Calculated properties

NiCuSb2(10-10) slab (space group #164), 3.5 Å film | AM05 | E_surf 0.79 J/m²